Calculated properties

Formula & Space group & System & Method & Remark & Surface energy σ [J m-2] & measured \\
\hline
L10 NiZn & P4/mmm & (110) surface, 5.8 Å film & SevenNet-l3i5 (machine-learned potential) & - & 1.44 & - \\
Al1 N2 Nb1 (11$\bar{2}$0) & No. 166 & 7.2 Å film & LDA & doubtful: it includes the strain energy of another functional's geometry & 3.27 & - \\
indium nitride (11$\bar{2}$0) & - & 5.3 Å film & PBE & - & 1.31 & - \\
CoCu & P63/mmc & (10-10) surface, 6.5 Å film & PBE & - & 1.75 & - \\
zinc-blende aluminum nitride (110) & - & 12.4 Å film & PBEsol & - & 2.43 & - \\
tin (111) & No. 225 & 8.2 Å film & CHGNet 0.3.0 (machine-learned potential) & - & 0.21 & Sn (I41/amd): mean surface energy 0.685 J/m² (in Sn vapour, wire stretching) \\
Al2 In1 O6 Sc1 (010) & No. 14 & 10.3 Å film & PBE & - & 0.77 & - \\
Ge1 P2 Si1 (010) & No. 8 & 8.6 Å film & PBEsol & - & 0.98 & - \\
Si1 Sn1 (100) & No. 119 & 16.1 Å film & PBE+SOC & doubtful: it includes the strain energy of another functional's geometry & 0.56 & - \\
K1 Na1 Te1 (001) & No. 62 & 13.9 Å film & PBEsol & - & 0.30 & - \\
Ba1 P1 Se3 (010) & No. 14 & 8.1 Å film & PW91 & doubtful: it includes the strain energy of another functional's geometry & 0.38 & - \\
C1 Ge4 Si5 (100) & No. 44 & 7.5 Å film & PBE & doubtful: it includes the strain energy of another functional's geometry & 1.00 & - \\
corundum-type indium sulfide (0001) & - & 11.7 Å film & RPBE & doubtful: it includes the strain energy of another functional's geometry & 0.00 & - \\
gallium arsenide (110) & - & 22.4 Å film & bond-order (force field) & - & 1.09 & surface energy 0.87 J/m² ((110) face, fracture energy, fracture experiments) \\
FeSi-type RhSn (001) & - & 10.2 Å film & rSCAN & doubtful: it includes the strain energy of another functional's geometry & 1.01 & - \\
Al3 As5 Ga2 (11$\bar{2}$0) & No. 160 & 6.1 Å film & PET-MAD-S 1.6 (machine-learned potential) & - & 0.82 & - \\
Mo1 Nb2 W1 (010) & No. 35 & 4.6 Å film & PET-OMAD-S (machine-learned potential) & - & 2.64 & - \\
B2 N1 P1 (11$\bar{2}$0) & No. 160 & 7.2 Å film & PBEsol & doubtful: it includes the strain energy of another functional's geometry & 0.74 & - \\
O4 Ti1 V1 (100) & No. 65 & 12.9 Å film & PBE & doubtful: it includes the strain energy of another functional's geometry & 0.21 & - \\
α-Sr$_2$VO$_4$ (001) & - & 18.9 Å film & r2SCAN & - & 0.72 & - \\
Al1 Co2 Cu2 (110) & No. 44 & 8.3 Å film & PBEsol & - & 1.78 & - \\
MgHgS2 & P4/mmm & (110) surface, 8.1 Å film & LDA & doubtful: it includes the strain energy of another functional's geometry & 0.59 & - \\
MnP-type NiSi & Pnma & (100) surface, 10.2 Å film & PBEsol & - & 2.44 & - \\
chalcopyrite copper gallium diselenide (110) & No. 122 & 4.0 Å film & PET-MAD-S 1.6+D3(BJ) (machine-learned potential) & - & 0.51 & - \\
Al2 Li1 Ni1 (110) & No. 225 & 4.2 Å film & PET-OMat-S (machine-learned potential) & - & 1.10 & - \\
lead telluride (110) & No. 225 & 9.0 Å film & r²SCAN+rVV10 & - & 0.41 & - \\
chalcopyrite cadmium germanium arsenide (110) & - & 6.3 Å film & LDA & doubtful: it includes the strain energy of another functional's geometry & 0.68 & - \\
Fe2CoNi & P4/mmm & (110) surface, 8.1 Å film & PBE & doubtful: it includes the strain energy of another functional's geometry & 1.85 & - \\
orthorhombic platinum silicide (100) & - & 5.6 Å film & rev-vdW-DF2 & doubtful: it includes the strain energy of another functional's geometry & 1.76 & - \\
TiRuNiAl & P4mm & (110) surface, 8.6 Å film & PBE & doubtful: it includes the strain energy of another functional's geometry & 1.85 & - \\
ZnSiN2 & P3m1 & (11-20) surface, 4.6 Å film & PET-MAD-S 1.6 (machine-learned potential) & - & 1.50 & - \\
Pt1 Te1 (10$\bar{1}$1) & No. 166 & 10.1 Å film & PBEsol & - & 0.90 & - \\